DFT results

Calculations on Sc4CdGa11 (space group #38) (close pair) with r2SCAN yield a shortest Cd···Cd pair distance d_min of 2.914 angstrom.
With r2SCAN, we obtain for CdIn5Ga2As6Sb2 (space group #1) (close pair) a shortest Cd···Cd pair distance d_min of 3.959 angstrom.
Calculations on ordered YHfZn1.75Cd0.25 (space group #139) (middle pair) with r2SCAN yield a shortest Cd···Cd pair distance d_min of 3.724 angstrom.
Calculations on ordered Mg4.5Cd0.5Au3 (space group #162) (far pair) with r2SCAN yield a shortest Cd···Cd pair distance d_min of 4.606 angstrom.
With r2SCAN, we obtain for CdPd8Te6 (space group Cm) (close pair) a shortest Cd···Cd pair distance d_min of 3.087 angstrom.
Calculations on CdMo11Ir4 (space group #1) (middle pair) with r2SCAN yield a shortest Cd···Cd pair distance d_min of 4.679 angstrom.
With r2SCAN, we obtain for Ti4Si2CdSb5 (space group #8) (far pair) a shortest Cd···Cd pair distance d_min of 5.320 angstrom.
With r2SCAN, we obtain for CdIn5Al2Sb8 (space group #81) (middle pair) a shortest Cd···Cd pair distance d_min of 6.387 angstrom.